Simulation summary

Calculations on a surface Ru atom (bonded to H and 9 Ru, and to Si of the adsorbate; 0.1 Å above the adsorbate-free surface's top heavy atom; one of 2 alike) beside reacted SiH2(NMe2)2 (split into C4H13N2Si (on Ru) and H (on Ru)) on bare Ru(0001) surface (coverage 0.99 per nm²) with r2SCAN+rVV10 (remark: other products may be lower) yield an interatomic distance between bonded Ru and H atoms of 1.81 angstrom, a lower end of the Ru–Ru bond-length range of 2.63 angstrom, a longest Ru–Ru bond length of 2.80 angstrom and a length of the Ru-Si bond to the adsorbed species of 2.33 angstrom.
Calculations on the gas-phase dissociative ionization e⁻ + SiMe3 → SiMe2 + CH3⁺ + 2 e⁻ with B2GP-PLYP-D3(BJ)//ωB97X-D3(BJ) (remark: not checked against measurements) yield a minimum energy thermochemically required for the reaction at 0 K of 12.46 eV.